Relaxed structures from a DFT study of La on Hf's site next to Ta on Hf's site in HfO2 (P21/c)

They can include metastable forms and reference structures, such as a clean host or a free molecule. Learned potentials proposed many of the starting structures, and made any amorphous part.

A periodic cell (Hf46LaO96Ta, charge +1, net moment 1 μB), relaxed in HSE06:
144
Lattice="-4.2463 10.3485 -5.2284 4.2463 10.3485 5.2284 11.134 -5.1742 -5.2284" pbc="T T T"
Hf 7.797 7.586 -8.957
O 6.219 6.49 -8.043
O 6.559 3.775 -7.867
O 6.709 9.096 -7.732
O 8.681 7.071 -7.059
O 8.491 1.762 -7.03
O 3.412 6.877 -7.048
Hf 5.055 2.764 -6.761
Hf -0.006 7.979 -6.756
Hf 5.134 7.953 -6.748
La 7.464 5.268 -6.359
Hf 7.329 0.201 -6.31
Hf 2.22 5.383 -6.326
Hf 2.221 10.543 -6.309
Hf 7.324 10.558 -6.318
O 9.125 9.461 -6.073
O 9.078 -0.856 -6.037
O 3.922 4.292 -6.029
O -1.197 9.471 -6.007
O 3.942 9.456 -6.024
O 9.558 4.289 -5.909
O 10.915 -3.834 -5.372
O 5.756 1.276 -5.352
O 0.645 6.503 -5.354
O 10.886 6.636 -5.385
O 5.769 11.67 -5.351
O 10.929 1.357 -5.346
O 5.721 6.55 -5.263
O 0.645 11.671 -5.332
O 10.895 11.692 -5.342
O 6.145 3.724 -5.066
O 1.121 9.014 -5.119
O 6.283 9.032 -5.119
O 8.096 11.221 -4.46
O 8.087 0.879 -4.432
O 2.945 6.029 -4.429
O -2.176 11.23 -4.407
O 2.956 11.207 -4.423
O 8.158 6.063 -4.255
Hf 9.785 15.299 -4.157
Hf 9.786 -0.22 -4.138
Hf 4.674 4.954 -4.133
Hf -0.458 10.142 -4.145
Hf 4.684 10.121 -4.146
Hf 9.797 10.132 -4.121
Hf 9.821 4.992 -3.961
Hf 6.882 2.344 -3.68
Hf 12.044 2.331 -3.667
Hf 1.808 7.547 -3.729
Hf 6.888 7.539 -3.676
Hf 12.047 7.579 -3.694
Hf 1.789 12.711 -3.716
Hf 6.881 12.716 -3.715
Hf 11.981 12.716 -3.732
O 8.614 -1.694 -3.406
O 3.48 3.466 -3.391
O 8.613 3.461 -3.407
O 3.503 8.625 -3.421
O -1.702 8.683 -3.378
O 8.615 8.655 -3.401
O -1.563 13.829 -3.397
O 3.484 13.808 -3.424
O 8.526 13.843 -3.412
O 0.224 6.407 -2.762
O 5.322 1.248 -2.718
O 10.456 1.25 -2.72
O 5.32 6.419 -2.69
O 10.501 6.459 -2.681
O 5.308 11.597 -2.735
O 10.449 11.556 -2.728
O 0.171 11.651 -2.715
O 5.332 16.782 -2.726
O 5.81 -1.258 -2.503
O 0.687 3.919 -2.504
O 5.806 3.912 -2.475
O 10.933 3.912 -2.451
O 0.679 9.091 -2.523
O 5.798 9.087 -2.501
O 10.947 9.081 -2.5
O 0.659 14.254 -2.452
O 5.788 14.263 -2.502
O 2.519 1.708 -1.809
O 7.64 1.701 -1.794
O 12.79 1.682 -1.829
O 2.505 6.891 -1.816
O 7.622 6.922 -1.76
O 12.8 6.881 -1.822
O 7.62 12.027 -1.838
O 2.512 12.064 -1.83
O 2.517 17.255 -1.806
Hf -0.842 7.828 -1.648
Hf -0.879 2.801 -1.533
Hf 4.238 2.796 -1.523
Hf 9.342 2.799 -1.505
Hf 4.223 7.978 -1.522
Hf 9.348 7.987 -1.509
Hf 4.24 13.143 -1.539
Ta -0.863 13.222 -1.53
Hf 1.331 0.215 -1.095
Hf 1.367 5.368 -1.087
Hf 6.456 5.395 -1.078
Hf 11.599 5.406 -1.056
Hf 6.441 10.549 -1.084
Hf 1.315 10.602 -1.114
Hf 1.355 15.765 -1.072
O 3.061 4.295 -0.785
O 8.179 4.315 -0.806
O 13.294 4.283 -0.793
O 3.02 9.481 -0.812
O 8.165 9.472 -0.786
O 3.049 14.645 -0.811
O 4.881 6.516 -0.102
O 10.009 6.508 -0.101
O 4.875 11.673 -0.122
O 5.37 3.846 0.136
O 10.471 3.84 0.12
O 0.254 3.859 0.114
O 5.343 9.021 0.11
O 10.497 9.012 0.11
O 0.23 14.219 0.096
O 5.367 14.178 0.102
O 0.246 19.373 0.076
O 0.3 9.116 0.188
O 2.09 6.041 0.803
O 7.187 6.041 0.822
O 12.335 6.068 0.793
O 2.045 11.233 0.781
O 7.201 11.228 0.793
O 2.09 16.4 0.807
Hf 3.827 4.989 1.083
Hf 8.916 4.968 1.092
Hf 3.774 10.147 1.072
Hf 8.916 10.136 1.083
Hf 3.812 15.289 1.056
Hf 6.025 7.561 1.527
Hf 11.147 7.554 1.537
Hf 6.026 12.718 1.528
O 2.585 8.648 1.814
O 7.733 8.643 1.822
O 2.621 13.816 1.804
O 4.462 6.432 2.509
O 4.448 11.608 2.483
O 4.913 9.1 2.711
Hf 3.363 7.985 3.692

A periodic cell (Hf46LaO96Ta), relaxed in HSE06:
144
Lattice="-4.2463 10.3485 -5.2284 4.2463 10.3485 5.2284 11.134 -5.1742 -5.2284" pbc="T T T"
Hf 7.793 7.59 -8.95
O 6.135 6.51 -8.08
O 6.541 3.771 -7.884
O 6.677 9.128 -7.742
O 8.544 7.091 -7.083
O 8.509 1.742 -7.032
O 3.398 6.891 -7.04
Hf 5.05 2.765 -6.771
Hf -0.014 7.978 -6.75
Hf 5.128 7.972 -6.757
La 7.393 5.298 -6.384
Hf 7.333 0.204 -6.323
Hf 2.211 5.387 -6.326
Hf 2.217 10.558 -6.304
Hf 7.349 10.567 -6.314
O 9.097 9.536 -6.052
O 9.058 -0.871 -6.024
O 3.924 4.311 -6.04
O -1.199 9.462 -6.002
O 3.931 9.466 -6.023
O 9.329 4.272 -5.862
O 10.904 -3.839 -5.386
O 5.754 1.275 -5.354
O 10.917 1.341 -5.34
O 0.64 6.509 -5.349
O 10.874 6.483 -5.305
O 0.641 11.677 -5.337
O 5.756 11.68 -5.347
O 10.904 11.686 -5.335
O 5.715 6.573 -5.23
O 6.118 3.719 -5.061
O 1.117 9.02 -5.101
O 6.275 9.038 -5.119
O 8.089 0.903 -4.442
O 2.93 6.029 -4.421
O -2.181 11.225 -4.413
O 2.959 11.217 -4.43
O 8.078 11.226 -4.423
O 8.256 6.026 -4.227
Hf 9.769 15.303 -4.171
Hf 9.792 -0.204 -4.136
Ta 9.828 4.927 -4.077
Hf 4.658 4.957 -4.129
Hf -0.464 10.137 -4.129
Hf 4.677 10.119 -4.149
Hf 9.793 10.125 -4.147
Hf 6.864 2.342 -3.699
Hf 12.065 2.361 -3.691
Hf 1.784 7.545 -3.708
Hf 6.892 7.542 -3.674
Hf 12.033 7.549 -3.706
Hf 1.775 12.716 -3.7
Hf 6.869 12.715 -3.712
Hf 12.003 12.713 -3.714
O -1.59 13.84 -3.466
O 8.586 -1.668 -3.399
O 3.481 3.458 -3.402
O 8.643 3.504 -3.438
O 3.496 8.627 -3.414
O 8.615 8.634 -3.416
O 3.495 13.795 -3.427
O 8.508 13.847 -3.417
O -1.694 8.696 -3.345
O 5.327 1.251 -2.729
O 10.455 1.283 -2.73
O 0.21 6.422 -2.737
O 5.322 6.41 -2.687
O 10.47 6.381 -2.749
O 10.453 11.55 -2.726
O 0.199 11.603 -2.715
O 5.305 11.582 -2.727
O 5.329 16.78 -2.735
O 5.798 -1.252 -2.491
O 0.684 3.916 -2.503
O 5.812 3.91 -2.485
O 10.889 3.946 -2.516
O 0.675 9.079 -2.484
O 5.814 9.069 -2.511
O 10.934 9.056 -2.496
O 0.712 14.286 -2.51
O 5.784 14.263 -2.503
O 2.523 1.708 -1.811
O 7.646 1.715 -1.82
O 12.767 1.74 -1.8
O 2.51 6.895 -1.812
O 7.617 6.916 -1.773
O 12.765 6.891 -1.82
O 7.609 12.039 -1.825
O 2.506 12.061 -1.812
O 2.52 17.238 -1.812
Hf -0.892 2.805 -1.534
Hf 4.234 2.804 -1.521
Hf 9.357 2.792 -1.512
Hf -0.851 7.921 -1.537
Hf 4.231 7.969 -1.523
Hf 9.344 7.982 -1.521
Hf 4.228 13.141 -1.531
Hf -0.87 13.181 -1.547
Hf 1.331 0.217 -1.089
Hf 1.351 5.378 -1.089
Hf 6.454 5.385 -1.078
Hf 11.583 5.404 -1.079
Hf 6.441 10.546 -1.086
Hf 1.33 10.559 -1.066
Hf 1.343 15.743 -1.081
O 3.07 4.318 -0.816
O 8.175 4.301 -0.811
O 13.287 4.299 -0.811
O 3.058 9.479 -0.803
O 8.171 9.468 -0.798
O 3.055 14.647 -0.804
O 4.891 6.516 -0.1
O 9.999 6.505 -0.128
O 4.892 11.676 -0.12
O 5.373 3.841 0.113
O 10.477 3.839 0.096
O 0.237 3.867 0.104
O 5.369 9.017 0.107
O 10.488 9.009 0.115
O 0.252 14.191 0.115
O 5.367 14.184 0.108
O 0.242 19.372 0.076
O 0.353 9.06 0.228
O 7.194 6.035 0.817
O 2.094 6.055 0.794
O 12.308 6.066 0.781
O 2.102 11.25 0.791
O 7.202 11.22 0.793
O 2.097 16.405 0.801
Hf 3.823 4.977 1.084
Hf 8.913 4.96 1.085
Hf 3.801 10.14 1.082
Hf 8.915 10.128 1.083
Hf 3.802 15.3 1.076
Hf 6.023 7.551 1.532
Hf 11.145 7.557 1.536
Hf 6.023 12.718 1.526
O 2.637 8.64 1.826
O 7.737 8.633 1.818
O 2.611 13.818 1.812
O 4.45 6.442 2.513
O 4.453 11.609 2.486
O 4.945 9.101 2.717
Hf 3.372 7.983 3.7

A periodic cell (Hf46LaO96Ta, charge -1, net moment 1 μB), relaxed in HSE06:
144
Lattice="-4.2463 10.3485 -5.2284 4.2463 10.3485 5.2284 11.134 -5.1742 -5.2284" pbc="T T T"
Hf 7.794 7.585 -8.949
O 6.138 6.507 -8.076
O 6.544 3.775 -7.88
O 6.678 9.124 -7.745
O 8.548 7.089 -7.09
O 8.503 1.766 -7.011
O 3.39 6.891 -7.04
Hf 5.052 2.766 -6.769
Hf -0.013 7.979 -6.754
Hf 5.126 7.969 -6.757
La 7.393 5.301 -6.355
Hf 7.336 0.211 -6.324
Hf 2.208 5.387 -6.323
Hf 2.215 10.556 -6.307
Hf 7.346 10.571 -6.317
O 9.06 -0.872 -6.033
O 3.916 4.307 -6.04
O -1.195 9.47 -6.013
O 3.932 9.469 -6.029
O 9.094 9.533 -6.048
O 9.392 4.343 -5.941
O 10.904 -3.84 -5.386
O 5.754 1.274 -5.36
O 5.757 11.68 -5.352
O 10.903 1.321 -5.341
O 0.634 6.509 -5.348
O 10.904 6.519 -5.321
O 0.641 11.676 -5.338
O 10.906 11.695 -5.336
O 5.673 6.576 -5.241
O 6.108 3.715 -5.059
O 1.119 9.016 -5.117
O 6.277 9.037 -5.124
O 8.079 0.879 -4.432
O 2.921 6.018 -4.417
O -2.181 11.219 -4.413
O 2.953 11.207 -4.424
O 8.082 11.241 -4.433
O 8.194 6.077 -4.235
Hf 4.683 10.118 -4.151
Hf 9.768 15.305 -4.17
Hf 9.794 -0.209 -4.138
Ta 9.865 4.94 -4.116
Hf 4.658 4.96 -4.128
Hf -0.459 10.134 -4.133
Hf 9.794 10.129 -4.142
Hf 6.892 2.356 -3.688
Hf 12.047 2.371 -3.7
Hf 1.782 7.546 -3.711
Hf 6.909 7.523 -3.682
Hf 12.017 7.531 -3.702
Hf 1.776 12.713 -3.7
Hf 6.867 12.718 -3.719
Hf 12.008 12.721 -3.709
O -1.59 13.841 -3.472
O 8.589 -1.68 -3.407
O 3.478 3.459 -3.401
O 8.626 3.472 -3.423
O 3.501 8.616 -3.429
O -1.674 8.674 -3.369
O 8.605 8.674 -3.392
O 3.495 13.793 -3.43
O 8.508 13.851 -3.416
O 5.326 1.254 -2.725
O 10.454 1.273 -2.732
O 0.213 6.418 -2.736
O 5.317 6.411 -2.686
O 10.441 6.433 -2.7
O 0.199 11.603 -2.722
O 5.305 11.593 -2.734
O 10.454 11.559 -2.727
O 5.323 16.781 -2.728
O 5.801 -1.252 -2.498
O 0.682 3.915 -2.503
O 5.802 3.914 -2.48
O 10.914 3.934 -2.508
O 0.692 9.083 -2.52
O 5.8 9.089 -2.505
O 10.944 9.071 -2.497
O 0.711 14.288 -2.507
O 5.782 14.268 -2.503
O 2.518 1.714 -1.807
O 7.639 1.715 -1.8
O 12.773 1.733 -1.808
O 2.508 6.902 -1.811
O 12.778 6.875 -1.827
O 7.609 12.041 -1.828
O 2.508 12.067 -1.815
O 2.514 17.245 -1.803
O 7.603 6.937 -1.749
Hf -0.894 2.802 -1.539
Hf 4.236 2.804 -1.523
Hf 9.352 2.806 -1.532
Hf -0.83 7.935 -1.529
Hf 4.236 7.974 -1.53
Hf 9.351 7.979 -1.523
Hf 4.226 13.14 -1.533
Hf -0.869 13.184 -1.545
Hf 1.33 0.217 -1.091
Hf 1.349 5.381 -1.089
Hf 6.455 5.392 -1.08
Hf 11.57 5.403 -1.092
Hf 6.445 10.545 -1.087
Hf 1.326 10.553 -1.069
Hf 1.338 15.744 -1.076
O 3.071 4.323 -0.821
O 8.173 4.312 -0.807
O 13.288 4.299 -0.811
O 3.084 9.499 -0.823
O 8.17 9.479 -0.79
O 3.056 14.653 -0.808
O 4.888 6.519 -0.1
O 9.993 6.505 -0.108
O 4.896 11.679 -0.122
O 5.369 3.84 0.115
O 10.474 3.843 0.097
O 0.239 3.86 0.101
O 0.421 9 0.136
O 5.376 9.015 0.112
O 10.491 9.006 0.111
O 0.25 14.203 0.122
O 5.363 14.183 0.109
O 0.245 19.376 0.079
O 7.185 6.03 0.828
O 2.088 6.055 0.792
O 12.308 6.066 0.778
O 2.106 11.241 0.788
O 7.203 11.223 0.8
O 2.089 16.396 0.813
Hf 3.819 4.98 1.081
Hf 8.912 4.962 1.086
Hf 3.799 10.138 1.076
Hf 8.921 10.134 1.08
Hf 3.797 15.296 1.08
Hf 6.022 7.553 1.533
Hf 11.143 7.553 1.532
Hf 6.022 12.718 1.526
O 2.64 8.635 1.818
O 7.739 8.632 1.816
O 2.611 13.807 1.806
O 4.45 6.441 2.512
O 4.456 11.606 2.484
O 4.944 9.1 2.719
Hf 3.364 7.985 3.697

A periodic cell (Hf46LaO96Ta, charge +1, net moment 1 μB), relaxed in DD-r2SCAN (22% exact exchange):
144
Lattice="-4.2408 10.328 -5.2028 4.2408 10.328 5.2028 11.0645 -5.164 -5.2028" pbc="T T T"
Hf 7.732 7.576 -8.913
O 6.156 6.48 -7.999
O 6.505 3.771 -7.836
O 6.661 9.085 -7.701
O 8.413 1.797 -6.962
O 3.358 6.889 -6.993
O 8.597 7.091 -6.997
Hf 5.012 2.757 -6.728
Hf 5.092 7.936 -6.715
Hf -0.023 7.961 -6.722
Hf 7.276 0.202 -6.279
La 7.413 5.253 -6.333
Hf 2.19 5.37 -6.296
Hf 2.191 10.522 -6.278
Hf 7.271 10.536 -6.287
O 9.081 9.471 -6.063
O 9.034 -0.827 -6.03
O 3.901 4.308 -6.021
O -1.193 9.475 -5.994
O 3.921 9.463 -6.015
O 9.526 4.328 -5.914
O 10.84 -3.825 -5.34
O 5.707 1.278 -5.321
O 10.853 1.349 -5.312
O 0.619 6.494 -5.322
O 10.809 6.625 -5.343
O 0.619 11.653 -5.298
O 5.719 11.651 -5.321
O 10.821 11.671 -5.31
O 5.672 6.541 -5.234
O 1.108 8.995 -5.101
O 6.244 9.013 -5.099
O 6.102 3.713 -5.045
O 8.019 0.854 -4.388
O 2.902 5.996 -4.388
O -2.196 11.183 -4.357
O 2.912 11.163 -4.38
O 8.03 11.181 -4.419
O 8.09 6.027 -4.208
Hf 9.731 -0.215 -4.118
Hf 4.641 4.949 -4.113
Hf -0.465 10.125 -4.122
Hf 4.65 10.106 -4.126
Hf 9.74 10.118 -4.101
Hf 9.727 15.274 -4.137
Hf 9.769 4.99 -3.945
Hf 6.838 2.345 -3.663
Hf 1.787 7.537 -3.711
Hf 6.842 7.53 -3.658
Hf 11.977 7.569 -3.674
Hf 1.767 12.691 -3.696
Hf 6.833 12.695 -3.697
Hf 11.914 12.696 -3.712
Hf 11.972 2.331 -3.65
O 8.578 -1.711 -3.411
O 3.468 3.439 -3.392
O 8.583 3.432 -3.419
O -1.684 8.644 -3.376
O 3.493 8.586 -3.424
O 8.58 8.618 -3.404
O -1.548 13.777 -3.4
O 3.474 13.758 -3.43
O 8.487 13.795 -3.417
O 5.283 1.245 -2.699
O 10.391 1.248 -2.702
O 0.209 6.394 -2.742
O 5.28 6.406 -2.673
O 10.435 6.446 -2.661
O 10.387 11.535 -2.708
O 0.151 11.628 -2.69
O 5.266 11.572 -2.716
O 5.291 16.748 -2.708
O 5.78 -1.25 -2.496
O 0.685 3.915 -2.497
O 5.779 3.908 -2.469
O 0.68 9.077 -2.518
O 5.769 9.074 -2.493
O 10.894 9.07 -2.493
O 5.759 14.239 -2.496
O 10.884 3.909 -2.449
O 0.656 14.23 -2.447
O 2.485 1.729 -1.777
O 7.583 1.726 -1.765
O 12.707 1.703 -1.802
O 2.472 6.901 -1.787
O 12.717 6.893 -1.791
O 7.559 12.028 -1.808
O 2.476 12.065 -1.799
O 2.483 17.246 -1.777
O 7.563 6.936 -1.73
Hf -0.835 7.813 -1.628
Hf -0.876 2.794 -1.525
Hf 4.216 2.789 -1.515
Hf 9.296 2.792 -1.501
Hf 4.201 7.96 -1.514
Hf 9.299 7.972 -1.501
Hf 4.216 13.115 -1.531
Ta -0.859 13.194 -1.52
Hf 1.32 0.212 -1.089
Hf 1.357 5.355 -1.082
Hf 6.422 5.384 -1.075
Hf 11.537 5.394 -1.051
Hf 6.404 10.527 -1.078
Hf 1.303 10.576 -1.106
Hf 1.344 15.732 -1.068
O 3.061 4.311 -0.8
O 8.156 4.334 -0.828
O 13.244 4.299 -0.81
O 3.018 9.486 -0.827
O 8.139 9.48 -0.802
O 3.048 14.64 -0.827
O 4.851 6.507 -0.097
O 9.953 6.501 -0.095
O 4.845 11.654 -0.115
O 0.26 3.847 0.107
O 5.353 3.838 0.129
O 10.427 3.833 0.112
O 5.323 9.003 0.105
O 10.453 8.995 0.103
O 5.349 14.149 0.096
O 0.237 14.188 0.089
O 0.253 19.332 0.072
O 0.296 9.079 0.166
O 2.066 6.007 0.819
O 7.138 6.007 0.838
O 12.261 6.036 0.808
O 2.019 11.187 0.799
O 7.152 11.185 0.81
O 2.067 16.344 0.827
Hf 3.813 4.983 1.079
Hf 8.877 4.964 1.086
Hf 3.76 10.131 1.068
Hf 8.878 10.121 1.079
Hf 3.8 15.264 1.052
Hf 11.096 7.545 1.529
Hf 5.999 7.55 1.519
Hf 6 12.697 1.521
O 2.595 8.609 1.785
O 7.717 8.604 1.792
O 2.632 13.765 1.774
O 4.442 6.418 2.502
O 4.428 11.584 2.477
O 4.904 9.086 2.693
Hf 3.36 7.967 3.674

A periodic cell (Hf46LaO96Ta), relaxed in DD-r2SCAN (22% exact exchange):
144
Lattice="-4.2408 10.328 -5.2028 4.2408 10.328 5.2028 11.0645 -5.164 -5.2028" pbc="T T T"
Hf 7.726 7.581 -8.905
O 6.072 6.498 -8.036
O 6.485 3.765 -7.852
O 6.626 9.116 -7.71
O 8.427 1.772 -6.969
O 3.344 6.9 -6.986
O 8.454 7.118 -7.017
Hf 5.006 2.756 -6.736
Hf -0.033 7.96 -6.716
Hf 5.084 7.953 -6.723
La 7.344 5.281 -6.36
Hf 7.276 0.203 -6.291
Hf 2.18 5.374 -6.294
Hf 2.185 10.534 -6.273
Hf 7.292 10.544 -6.282
O 9.012 -0.844 -6.016
O 3.902 4.325 -6.03
O -1.197 9.466 -5.989
O 3.907 9.469 -6.011
O 9.055 9.549 -6.044
O 9.302 4.305 -5.858
O 10.828 -3.828 -5.352
O 5.702 1.275 -5.322
O 10.84 1.339 -5.306
O 0.613 6.499 -5.316
O 10.8 6.475 -5.268
O 0.613 11.656 -5.303
O 5.704 11.66 -5.315
O 10.829 11.666 -5.302
O 5.664 6.562 -5.202
O 1.102 9.001 -5.081
O 6.234 9.019 -5.099
O 6.076 3.709 -5.04
O 8.02 0.88 -4.4
O 2.887 5.996 -4.378
O -2.205 11.177 -4.361
O 2.914 11.174 -4.388
O 8.007 11.18 -4.38
O 8.186 5.991 -4.182
Hf 9.708 15.278 -4.151
Hf 9.733 -0.199 -4.115
Ta 9.772 4.924 -4.056
Hf 4.624 4.951 -4.108
Hf -0.472 10.121 -4.106
Hf 4.642 10.103 -4.127
Hf 9.734 10.111 -4.126
Hf 6.818 2.342 -3.68
Hf 11.994 2.358 -3.67
Hf 1.762 7.534 -3.688
Hf 6.845 7.532 -3.658
Hf 11.963 7.54 -3.686
Hf 1.752 12.695 -3.68
Hf 6.819 12.694 -3.693
Hf 11.933 12.692 -3.695
O -1.572 13.78 -3.472
O 8.546 -1.683 -3.401
O 3.468 3.43 -3.402
O 8.606 3.475 -3.446
O 3.483 8.589 -3.415
O 8.579 8.595 -3.42
O 3.481 13.747 -3.429
O 8.467 13.798 -3.421
O -1.681 8.658 -3.344
O 5.285 1.249 -2.708
O 10.388 1.279 -2.71
O 0.194 6.408 -2.716
O 5.282 6.397 -2.669
O 10.403 6.37 -2.728
O 10.386 11.528 -2.707
O 0.181 11.578 -2.692
O 5.261 11.557 -2.707
O 5.287 16.745 -2.714
O 5.767 -1.246 -2.483
O 0.68 3.912 -2.494
O 5.782 3.906 -2.478
O 10.835 3.943 -2.509
O 10.878 9.045 -2.489
O 0.673 9.064 -2.477
O 5.783 9.055 -2.503
O 5.753 14.239 -2.496
O 0.706 14.261 -2.5
O 2.488 1.729 -1.778
O 7.589 1.733 -1.791
O 12.68 1.764 -1.767
O 2.476 6.905 -1.78
O 12.681 6.902 -1.79
O 7.547 12.039 -1.794
O 2.471 12.061 -1.782
O 2.485 17.227 -1.782
O 7.559 6.926 -1.745
Hf -0.891 2.797 -1.525
Hf 4.21 2.797 -1.512
Hf 9.307 2.785 -1.505
Hf -0.848 7.905 -1.523
Hf 4.207 7.951 -1.514
Hf 9.295 7.964 -1.513
Hf 4.203 13.113 -1.522
Hf -0.87 13.152 -1.535
Hf 1.318 0.214 -1.081
Hf 1.339 5.365 -1.083
Hf 6.418 5.373 -1.074
Hf 11.52 5.392 -1.072
Hf 1.318 10.534 -1.06
Hf 6.404 10.523 -1.08
Hf 1.331 15.709 -1.075
O 3.069 4.334 -0.832
O 8.148 4.317 -0.828
O 13.235 4.316 -0.828
O 3.057 9.484 -0.818
O 8.142 9.472 -0.813
O 3.053 14.641 -0.818
O 4.859 6.506 -0.094
O 9.941 6.497 -0.121
O 4.86 11.656 -0.112
O 5.353 3.831 0.109
O 10.431 3.831 0.091
O 0.241 3.856 0.099
O 5.348 8.996 0.103
O 10.443 8.992 0.109
O 0.256 14.162 0.11
O 5.347 14.154 0.103
O 0.247 19.331 0.072
O 0.362 9.031 0.22
O 2.068 6.016 0.814
O 7.144 6.002 0.832
O 12.232 6.034 0.797
O 2.078 11.205 0.81
O 7.152 11.176 0.811
O 2.072 16.35 0.82
Hf 3.808 4.969 1.081
Hf 8.873 4.955 1.08
Hf 3.786 10.124 1.079
Hf 8.875 10.112 1.08
Hf 3.789 15.274 1.072
Hf 5.995 7.539 1.525
Hf 11.092 7.547 1.528
Hf 5.995 12.697 1.52
O 2.646 8.598 1.798
O 7.718 8.594 1.791
O 2.62 13.769 1.784
O 4.428 6.427 2.507
O 4.431 11.585 2.482
O 4.934 9.087 2.7
Hf 3.366 7.965 3.684

A periodic cell (Hf46LaO96Ta, charge -1, net moment 1 μB), relaxed in DD-r2SCAN (22% exact exchange):
144
Lattice="-4.2408 10.328 -5.2028 4.2408 10.328 5.2028 11.0645 -5.164 -5.2028" pbc="T T T"
Hf 7.728 7.574 -8.902
O 6.076 6.493 -8.03
O 6.489 3.768 -7.847
O 6.628 9.11 -7.712
O 3.337 6.899 -6.985
O 8.461 7.113 -7.026
O 8.423 1.794 -6.948
Hf 5.009 2.756 -6.734
Hf 5.083 7.949 -6.722
Hf -0.031 7.96 -6.718
Hf 7.28 0.209 -6.29
La 7.347 5.283 -6.329
Hf 2.177 5.373 -6.29
Hf 2.184 10.532 -6.275
Hf 7.29 10.546 -6.285
O 9.014 -0.846 -6.022
O 3.894 4.32 -6.028
O -1.192 9.474 -5.999
O 3.909 9.47 -6.016
O 9.052 9.543 -6.038
O 9.366 4.372 -5.937
O 10.829 -3.831 -5.351
O 5.703 1.273 -5.326
O 10.828 1.319 -5.307
O 0.609 6.498 -5.314
O 10.835 6.515 -5.287
O 0.615 11.655 -5.303
O 5.705 11.659 -5.319
O 10.832 11.675 -5.301
O 5.624 6.565 -5.211
O 1.104 8.995 -5.096
O 6.237 9.016 -5.103
O 6.065 3.703 -5.036
O 8.01 0.854 -4.388
O 2.878 5.984 -4.374
O -2.204 11.17 -4.361
O 2.91 11.163 -4.382
O 8.013 11.196 -4.389
O 8.125 6.045 -4.192
Hf 9.735 -0.205 -4.116
Ta 9.808 4.934 -4.096
Hf 4.624 4.953 -4.106
Hf -0.467 10.117 -4.109
Hf 4.648 10.101 -4.128
Hf 9.735 10.114 -4.12
Hf 9.708 15.278 -4.149
Hf 6.844 2.353 -3.669
Hf 11.978 2.366 -3.677
Hf 1.762 7.534 -3.692
Hf 6.861 7.513 -3.664
Hf 11.948 7.523 -3.681
Hf 1.754 12.691 -3.68
Hf 6.817 12.696 -3.699
Hf 11.939 12.699 -3.689
O -1.571 13.781 -3.479
O 8.549 -1.697 -3.408
O 3.465 3.429 -3.401
O 8.588 3.442 -3.427
O -1.659 8.634 -3.367
O 3.489 8.578 -3.428
O 8.567 8.636 -3.394
O 3.482 13.744 -3.43
O 8.467 13.802 -3.418
O 5.284 1.249 -2.704
O 10.389 1.268 -2.711
O 0.198 6.404 -2.715
O 5.277 6.397 -2.668
O 10.38 6.418 -2.681
O 10.388 11.535 -2.706
O 0.183 11.578 -2.7
O 5.262 11.567 -2.713
O 5.281 16.745 -2.708
O 5.77 -1.247 -2.49
O 0.678 3.911 -2.494
O 5.773 3.909 -2.471
O 10.861 3.926 -2.498
O 0.69 9.067 -2.512
O 5.77 9.073 -2.497
O 10.888 9.057 -2.488
O 5.752 14.242 -2.494
O 0.707 14.262 -2.497
O 2.484 1.734 -1.772
O 7.58 1.733 -1.771
O 12.689 1.753 -1.774
O 2.475 6.91 -1.78
O 12.696 6.885 -1.795
O 7.548 12.04 -1.797
O 2.475 12.065 -1.785
O 2.481 17.233 -1.772
O 7.545 6.946 -1.72
Hf -0.892 2.793 -1.528
Hf 4.212 2.796 -1.512
Hf 9.303 2.797 -1.524
Hf -0.827 7.917 -1.517
Hf 4.212 7.955 -1.519
Hf 9.301 7.961 -1.515
Hf 4.202 13.111 -1.523
Hf -0.867 13.154 -1.532
Hf 1.318 0.213 -1.081
Hf 1.338 5.367 -1.082
Hf 6.419 5.378 -1.075
Hf 11.507 5.389 -1.085
Hf 1.314 10.528 -1.063
Hf 6.407 10.521 -1.08
Hf 1.326 15.709 -1.069
O 3.071 4.338 -0.835
O 8.146 4.325 -0.821
O 13.236 4.314 -0.826
O 3.08 9.502 -0.835
O 8.142 9.482 -0.803
O 3.054 14.646 -0.82
O 4.857 6.508 -0.093
O 9.936 6.495 -0.101
O 4.865 11.658 -0.113
O 0.245 3.849 0.097
O 5.35 3.83 0.111
O 10.428 3.834 0.093
O 0.429 8.97 0.133
O 5.354 8.995 0.109
O 10.446 8.987 0.106
O 0.256 14.176 0.118
O 5.343 14.153 0.105
O 0.25 19.335 0.076
O 2.065 6.016 0.812
O 7.136 5.996 0.844
O 12.233 6.033 0.794
O 2.083 11.197 0.807
O 7.153 11.178 0.82
O 2.066 16.341 0.832
Hf 3.806 4.971 1.079
Hf 8.872 4.955 1.083
Hf 3.784 10.121 1.074
Hf 8.88 10.117 1.077
Hf 3.784 15.27 1.077
Hf 5.995 7.54 1.527
Hf 11.09 7.542 1.526
Hf 5.995 12.696 1.521
O 2.649 8.594 1.792
O 7.721 8.592 1.79
O 2.62 13.759 1.78
O 4.43 6.425 2.508
O 4.434 11.581 2.48
O 4.934 9.086 2.703
Hf 3.36 7.966 3.682
